Simulation summary

We ran DFT-PBE on tetragonal ordered Sc0.75Ga0.25N (P4/mmm) and found that its computed minimum direct energy gap is 0.220 eV.

We ran DFT-r2SCAN on orthorhombic ordered Si0.5Sn0.5 (Pmma) (+1.5% biaxial strain in the (001) plane, other dimensions held) (remark: doubtful) and found that its electronic DOS in a window of about ±0.2 eV centered on the Fermi energy is 0.035 states/eV per atom.

When rhombohedral Br12 Cs4 In1 Nb1 (R-3m) (+0.8% uniaxial strain along [11-20]) is calculated with DFT-PBE, the E_strain is 0.043 meV atom⁻¹ and the stress along the uniaxial loading direction (positive for tension) is 0.066 GPa.

When hexagonal Ge2 Pd6 Si1 (P-6) is calculated with DFT-PBE, the ΔE_f is -0.58 eV atom⁻¹.

We ran AM05 on hexagonal Cl1 N2 Sc1 V2 (P-6m2) and found that its electronic DOS in a window of about ±0.2 eV centered on the Fermi energy is 0.633 states/eV per atom.

We ran DFT-PBEsol on trigonal Al1 B1 N2 (P3m1) (-3% biaxial strain in the (0001) plane) and found that its atomic volume is 7.8 Å³ per atom.

We ran DFT-PBE on monoclinic Cd1 Mg1 O8 W2 (P2) (on the lattice of MgZnW2O8) and found that its computed minimum direct energy gap is 3.154 eV.

When a sheet of TaNbMo2Se8 (+1.5% uniaxial strain in its plane, at right angles to a shortest lattice vector, other dimensions held) is calculated with GFN1-xTB (tight binding) (remark: doubtful: so small a gap may close between the k-points), the computed band gap is 0.02 eV.

We ran DFT (LDA) on KCaBi (P4/nmm) (remark: without LO-TO splitting) and found that its top zone-centre optical mode is 203 cm⁻¹.

When orthorhombic La1 Na1 O6 Sn2 (Amm2) is calculated with SevenNet-0 (machine-learned potential), the lowest zone-centre optic mode frequency (negative when imaginary) is -82.57 cm⁻¹.

We ran DFT-r2SCAN on cubic EuH2 (europium(II) hydride) (Fm-3m) and found that its maximum local spin moment is 6.437 μ_B.

When WO3 (Pm-3m) (-4.5% uniaxial strain along [001]) is calculated with HSE06@PBE, the computed band gap is 2.08 eV. Experimentally, unstrained WO3 (P21/c) has a band gap of 2.6 eV.